Simulation summary

compound, symmetry, method, result
Cs2CuMoS4, Fddd, r²SCAN+rVV10, electron density of states mass 2.6 m_e; effective density of conduction states at 300 K 1e+20 per cm³; distance to the next conduction band of its spin 0.01 eV; hole mass 8.7 m_e; hole density of states mass 6.0 m_e; effective density of valence states at 300 K 3.7e+20 per cm³
orthorhombic HgNa2GeO4, Pmn2_1, DFT (r2SCAN), electron density of states mass 0.35 m_e; effective density of conduction states at 300 K 5.3e+18 per cm³; distance to the next conduction band 1.85 eV; hole mass 8.9 m_e; hole density of states mass 20 m_e; effective density of valence states at 300 K 2.2e+21 per cm³
rhombohedral Ru3Nb2Si2, R3m, DFT (r2SCAN), electron density of states mass 0.66 m_e; effective density of conduction states at 300 K 1.3e+19 per cm³; distance to the next conduction band 1.09 eV; hole mass 0.62 m_e; hole density of states mass 1.5 m_e; effective density of valence states at 300 K 4.8e+19 per cm³
monoclinic TaTiLaO6, C2, DFT (r2SCAN), electron density of states mass 10 m_e; effective density of conduction states at 300 K 8e+20 per cm³; distance to the next conduction band 0.00 eV; hole mass 3.9 m_e; hole density of states mass 5.1 m_e; effective density of valence states at 300 K 2.9e+20 per cm³
orthorhombic Tl4CsCl5, Immm, r²SCAN+rVV10, electron density of states mass 0.83 m_e; effective density of conduction states at 300 K 1.9e+19 per cm³; distance to the next conduction band 0.18 eV; hole mass 0.89 m_e; hole density of states mass 1.5 m_e; effective density of valence states at 300 K 4.5e+19 per cm³
cubic ZrPdBa2O6, Fm-3m, DFT (r2SCAN), electron density of states mass 3.9 m_e; effective density of conduction states at 300 K 1.9e+20 per cm³; distance to the next conduction band 0.00 eV; hole mass 3.6 m_e; hole density of states mass 13 m_e; effective density of valence states at 300 K 1.2e+21 per cm³
monoclinic C2I2F4, P2_1/c, r²SCAN+rVV10, electron density of states mass 2.9 m_e; effective density of conduction states at 300 K 1.3e+20 per cm³; distance to the next conduction band 0.45 eV; hole mass 3.5 m_e; hole density of states mass 8.5 m_e; effective density of valence states at 300 K 6.2e+20 per cm³
tetragonal Sn2ZnCdCu4S8, P-42m, DFT (r2SCAN), electron density of states mass 0.10 m_e; effective density of conduction states at 300 K 7.9e+17 per cm³; distance to the next conduction band 1.13 eV; hole mass 0.83 m_e; hole density of states mass 1.9 m_e; effective density of valence states at 300 K 6.3e+19 per cm³
trigonal Cr2FeCsO8, P-3, r²SCAN+U, electron density of states mass 6.2 m_e; effective density of conduction states at 300 K 3.9e+20 per cm³; distance to the next conduction band of its spin 0.11 eV; hole mass 6.4 m_e; hole density of states mass 7.0 m_e; effective density of valence states at 300 K 4.7e+20 per cm³
tetragonal BeSO4·4H2O, I-4c2, r²SCAN+rVV10, electron density of states mass 0.56 m_e; effective density of conduction states at 300 K 1e+19 per cm³; distance to the next conduction band 3.09 eV; hole mass 6.3 m_e; hole density of states mass 9.6 m_e; effective density of valence states at 300 K 7.5e+20 per cm³
trigonal RhPtSrO6, P312, DFT (r2SCAN), electron density of states mass 11 m_e; effective density of conduction states at 300 K 8.6e+20 per cm³; distance to the next conduction band of its spin 0.20 eV; hole mass 1.1 m_e; hole density of states mass 2.8 m_e; effective density of valence states at 300 K 1.2e+20 per cm³
triclinic C10H10ClCrNO3, P-1, r²SCAN+rVV10, electron density of states mass 19 m_e; effective density of conduction states at 300 K 2.1e+21 per cm³; distance to the next conduction band 0.00 eV; hole mass 18 m_e; hole density of states mass 12 m_e; effective density of valence states at 300 K 1.1e+21 per cm³
Sr2Te2S5, P-1, r²SCAN+rVV10, electron density of states mass 1.0 m_e; effective density of conduction states at 300 K 2.6e+19 per cm³; distance to the next conduction band 0.42 eV; hole mass 1.5 m_e; hole density of states mass 3.7 m_e; effective density of valence states at 300 K 1.8e+20 per cm³
Na3YbCl6, R3, r²SCAN+rVV10, electron density of states mass 21 m_e; effective density of conduction states at 300 K 2.5e+21 per cm³; hole mass 7.7 m_e; hole density of states mass 8.8 m_e; effective density of valence states at 300 K 6.5e+20 per cm³; distance to the next valence band of its spin 0.00 eV
orthorhombic metaarsenious acid, Pna2_1, r²SCAN+rVV10, electron density of states mass 2.9 m_e; effective density of conduction states at 300 K 1.2e+20 per cm³; distance to the next conduction band 0.33 eV; hole mass 1.9 m_e; hole density of states mass 1.9 m_e; effective density of valence states at 300 K 6.8e+19 per cm³
rhombohedral Dy3CeK3S8, R-3m, r²SCAN+rVV10, electron density of states mass 32 m_e; effective density of conduction states at 300 K 4.5e+21 per cm³; distance to the next conduction band 0.17 eV; hole mass 1.4 m_e; hole density of states mass 2.8 m_e; effective density of valence states at 300 K 1.2e+20 per cm³
monoclinic VAgNaBr6, C2, r²SCAN+U+rVV10, electron density of states mass 1.8 m_e; effective density of conduction states at 300 K 5.9e+19 per cm³; distance to the next conduction band of its spin 0.85 eV; distance to the conduction bottom of the other spin 2.21 eV; hole mass 1.8 m_e; hole density of states mass 3.2 m_e
CdAl2Se2S2, C2, DFT (r2SCAN), electron density of states mass 0.26 m_e; effective density of conduction states at 300 K 3.3e+18 per cm³; distance to the next conduction band 0.73 eV; hole mass 1.9 m_e; hole density of states mass 2.4 m_e; effective density of valence states at 300 K 9e+19 per cm³
orthorhombic NpCuTlS3, Cmcm, DFT (r2SCAN), electron density of states mass 2.8 m_e; effective density of conduction states at 300 K 1.2e+20 per cm³; distance to the next conduction band of its spin 0.00 eV; distance to the conduction bottom of the other spin 0.74 eV; hole mass 3.1 m_e; hole density of states mass 4.3 m_e
NaLa2AlS5, Cmc21, DFT (r2SCAN), electron density of states mass 1.3 m_e; effective density of conduction states at 300 K 3.7e+19 per cm³; distance to the next conduction band 0.19 eV; hole mass 0.76 m_e; hole density of states mass 1.0 m_e; effective density of valence states at 300 K 2.5e+19 per cm³
tetragonal LaCm(PO4)2, I-4m2, DFT (r2SCAN), electron density of states mass 37 m_e; effective density of conduction states at 300 K 5.5e+21 per cm³; distance to the next conduction band of its spin 0.00 eV; distance to the conduction bottom of the other spin 0.81 eV; hole mass 11 m_e; hole density of states mass 12 m_e
Mn2SiO5, Pnnm, r²SCAN+U, electron density of states mass 15 m_e; effective density of conduction states at 300 K 1.4e+21 per cm³; distance to the next conduction band of its spin 0.00 eV; hole mass 2.7 m_e; hole density of states mass 2.5 m_e; effective density of valence states at 300 K 9.8e+19 per cm³
monoclinic ReTl2I2Cl4, C2/m, r²SCAN+rVV10, electron density of states mass 6.5 m_e; effective density of conduction states at 300 K 4.2e+20 per cm³; distance to the next conduction band of its spin 0.00 eV; hole mass 1.9 m_e; hole density of states mass 3.4 m_e; effective density of valence states at 300 K 1.6e+20 per cm³
orthorhombic UPdNaS3, Cmcm, DFT (r2SCAN), electron density of states mass 6.9 m_e; effective density of conduction states at 300 K 4.5e+20 per cm³; distance to the next conduction band of its spin 0.00 eV; hole mass 3.0 m_e; hole density of states mass 8.1 m_e; effective density of valence states at 300 K 5.7e+20 per cm³